Calculated properties

* Li7TaO6 in R3, Mn_{Li} (site 1 of 3), 1 out of 14: r²SCAN total magnetization of the cell 4 Bohr magnetons, largest local magnetic moment (spin contribution) 4.238 Bohr magnetons
* cadmium carbodiimide (CdCN2) in R-3m, Fe_{Cd}, 1 out of 13: r2SCAN+rVV10 total magnetization of the cell 4 Bohr magnetons, largest local magnetic moment (spin contribution) 3.557 Bohr magnetons
* TaWMo3N5 in P3m1, Cr_{W}, 1 out of 4: r²SCAN (remark: doubtful) total magnetization of the cell 2.179 Bohr magnetons
* Cs2NaMnH6 in P-3m1, neutral Cs_{i}, 60-atom host supercell: HSE06 total magnetization of the cell 13 Bohr magnetons, largest local magnetic moment (spin contribution) 1.695 Bohr magnetons
* zinc metasilicate (ZnSiO3) in Ibam, Cu_{Zn}, 1 out of 8: r²SCAN total magnetization of the cell 1 Bohr magnetons, largest local magnetic moment (spin contribution) 0.722 Bohr magnetons
* MgSc2MoO6 in R3, Sb substituting for Mg, 1 in 4: GGA-PBEsol total magnetization of the cell 9 Bohr magnetons, largest local magnetic moment (spin contribution) 1.418 Bohr magnetons
* TaMnPt2 in P4/mmm, Hf_{Ta}, 1 out of 8: optB86b-vdW total magnetization of the cell 16.5 Bohr magnetons, largest local magnetic moment (spin contribution) 2.499 Bohr magnetons
* Tl5F3Br2 in C2/m, S_{Br}, doped with 25% sulfur: r²SCAN (remark: doubtful) total magnetization of the cell 0.998 Bohr magnetons, largest local magnetic moment (spin contribution) 0.260 Bohr magnetons
* monazite-type BiPO4 in P21/c, Si substituting for P, 25% Si: TASK total magnetization of the cell 0.997 Bohr magnetons, largest local magnetic moment (spin contribution) 0.210 Bohr magnetons
* ScMnAlS4 in Imma, neutral Sc_{Mn}, 28-atom host supercell: r²SCAN (remark: doubtful: the moment doesn't fit the electron count, so bands are partly filled on this k-mesh) total magnetization of the cell 4.855 Bohr magnetons, largest local magnetic moment (spin contribution) 4.435 Bohr magnetons
* Mn2SCl2 in C2/m, neutral S_{Mn}, 30-atom host supercell: r2SCAN+rVV10 total magnetization of the cell 5 Bohr magnetons, largest local magnetic moment (spin contribution) 4.435 Bohr magnetons
* GeAl2O4 in Ama2, neutral Al-on-Ge antisite, 42-atom cell: r²SCAN total magnetization of the cell 1 Bohr magnetons, largest local magnetic moment (spin contribution) 0.120 Bohr magnetons
* Bi2Se3O10 in C2/c, Mg_{Bi}, 1 out of 4: r²SCAN total magnetization of the cell 1 Bohr magnetons, largest local magnetic moment (spin contribution) 0.202 Bohr magnetons
* Ni2Mo3O8 in P63mc, Li substituting for Ni (6-fold site), 1 in 4: TASK total magnetization of the cell 7.004 Bohr magnetons
* CsFe2S3 in C2/m, neutral V_{Cs}, 24-atom host supercell: TASK total magnetization of the cell 1 Bohr magnetons, largest local magnetic moment (spin contribution) 3.066 Bohr magnetons
* GaB4P4Sb in I-4, neutral V_{P}, 30-atom host supercell: r²SCAN total magnetization of the cell 0.926 Bohr magnetons, largest local magnetic moment (spin contribution) 0.290 Bohr magnetons
* IrNi5 in P-62m, neutral Ni-on-Ir antisite, 36-atom cell: r²SCAN (remark: doubtful) total magnetization of the cell 28.1 Bohr magnetons
* La6IrO12 in R-3, neutral O vacancy (next to 4 La), 38-atom cell: GGA-PBEsol total magnetization of the cell 4 Bohr magnetons, largest local magnetic moment (spin contribution) 0.972 Bohr magnetons
* ScAl2N3 in I-4m2, Si_{Al}, 1 out of 10: optB88-vdW (remark: doubtful) total magnetization of the cell 0.335 Bohr magnetons, largest local magnetic moment (spin contribution) 0.044 Bohr magnetons
* Mg2AsN3 in Cmc2_1, S_{N} (next to 1 As), 1 out of 24: GGA-PBEsol (remark: doubtful: the cell isn't fully relaxed) total magnetization of the cell 0.673 Bohr magnetons, largest local magnetic moment (spin contribution) 0.119 Bohr magnetons
* Ag2In2GeSe6 in Cc, vanadium dopant on a Ge site, 1 out of 4: GGA-PBEsol (remark: doubtful: the moment doesn't fit the electron count, so bands are partly filled on this k-mesh) total magnetization of the cell 0.889 Bohr magnetons, largest local magnetic moment (spin contribution) 0.806 Bohr magnetons
* Ba2Lu2O5 in P4/mmm, Zr substituting for Lu, 1 in 8: r²SCAN total magnetization of the cell 1 Bohr magnetons, largest local magnetic moment (spin contribution) 0.056 Bohr magnetons
* CuSiO3 in Pmma, Ge substituting for Cu, 1 in 6: r2SCAN+D3(BJ) (remark: not the ground state) total magnetization of the cell 5 Bohr magnetons, largest local magnetic moment (spin contribution) 0.732 Bohr magnetons
* elemental silicon (Si) in C2/m, Al_{Si} (site 1 of 4), doped with 2.08% aluminum: r2SCAN+rVV10 (remark: doubtful) total magnetization of the cell 0.249 Bohr magnetons, largest local magnetic moment (spin contribution) 0.022 Bohr magnetons